DFT results

At the r2SCAN+SOC level, a neutral Te vacancy (site 4 of 7) in Cd2Te7Zn5 (R3m) (42-atom supercell, elemental reference states) (remark: doubtful: it includes the strain energy of another functional's geometry) shows a formation energy of 2.4 eV.
According to DFT-PBEsol, Au5Zn2Ga2 (C2/m) has a shortest distance between two atoms of 2.576 Å.
At the hybrid DFT (HSE06) level, the (100) surface of KCd2F5 (Immm) (3.5 Å film) shows a surface energy of 0.3 J/m².
According to DFT (r2SCAN), CuNiSn2 (P-3m1) has a lattice constant a of 4.019 Å, a lattice constant c of 5.063 Å, a density of 8.431 g/cm³, a mean distance to the nearest neighbour of 2.568 Å and a shortest distance between two atoms of 2.532 Å.
According to DFT-PBEsol, the (11-20) surface of Co2NiAl4 (R3m) (4.1 Å film) has a density of states within about 0.2 eV of the Fermi level of 0.911 states/eV per atom and a largest spin moment on one atom of 1.308 μB.
At the DFT-PBEsol level, Pt6Rh2Ru (C2/m) shows a formation energy of 0.0 eV per atom.
According to HSE12s, a CuKTe(11-20) slab (P63/mmc) (film thickness 4.4 Å) has a calculated smallest direct gap of 2.791 eV.
According to DFT-PBEsol, a CoCrRh2(100) slab (I4/mmm) (film thickness 3.7 Å) (remark: doubtful) has a calculated band gap of 0.0 eV.
According to vdW-DF, a neutral native Zn interstitial in Ag4LaZn8 (C2/m) (26-atom supercell, elemental reference states) (remark: doubtful: it includes the strain energy of another functional's geometry) has a formation energy of -0.1 eV.
According to DFT-PBEsol, Ni6Pt (R-3m) has a density of states within about 0.2 eV of the Fermi level of 1.639 states/eV per atom, a spin polarisation near the Fermi level of -78.14 % and a largest spin moment on one atom of 0.714 μB.
According to DFT (r2SCAN), a neutral Al-on-Ga antisite (site 3 of 3) in Al3As7Ga3In (Cm) (42-atom host supercell) has a calculated widest gap near the Fermi level of 0.803 eV and a calculated gap between filled and empty levels of 0.803 eV.
According to SOGGA, a substitutional Sr impurity at the Ba site in BaGa6Mg2 (Immm) (substitution level 1/4) has a density of states within about 0.4 eV of the Fermi level of 0.329 states/eV per atom.
At the HSEsol level, YRuGa5 (P4/mmm) shows a density of states within about 0.4 eV of the Fermi level of 0.276 states/eV per atom.
According to DFT-PBEsol, C substituting for B in Pd13B2 (P-1) (1 in 4) has a substitution energy of 1.6 eV.
At the PBEsol+SOC level, Si substituting for O in cubic SrTiO3 (Pm-3m) (1 in 24) shows a net spin moment of the cell of 2.025 μB, a largest spin moment on one atom of 0.448 μB and a largest orbital moment on one atom, in size of 0.002 μB.
At the DFT (r2SCAN) level, Al4CuPdY2 (Amm2) shows a lattice constant a of 6.824 Å, a lattice constant b of 4.245 Å and a lattice constant c of 10.23 Å.
According to DFT-PBEsol, a Fe3Mn2Ni3Pt2(110) slab (P4mm) (film thickness 3.7 Å) (remark: not the ground state) has a density of states within about 0.2 eV of the Fermi level of 0.952 states/eV per atom and a largest spin moment on one atom of 3.998 μB.
At the MVS level, Co3VZr2 (R-3m) shows a density of states within about 0.4 eV of the Fermi level of 0.989 states/eV per atom.
At the mBEEF level, the (11-20) surface of RbLi2InCl6 (R-3) (12.7 Å film) shows an electron affinity of 3.9 eV.
According to hybrid DFT (HSE06), a substitutional Sb impurity at the Se site (site 1 of 2) in BaLi2SSe3Si (Cm) (substitution level 1/12) has a substitution energy of 3.0 eV.
At the MACE-MPA-0 (machine-learned potential) level, Co2GeIrNi3Si5 (Pmm2) shows a volume of 12 Å³ per atom.
At the BEEF-vdW level, Ag2LaSr3Zn2 (Cm) shows a formation energy of -0.3 eV per atom.
According to hybrid DFT (HSE06), an Ag2F5Zn(110) slab (Cmcm) (film thickness 8.0 Å) has a calculated band gap of 0.2 eV.
According to PET-OMAD-S (machine-learned potential), an Al2BaGe2La(11-20) slab (P-3m1) (film thickness 8.6 Å) has a surface energy of 0.8 J/m².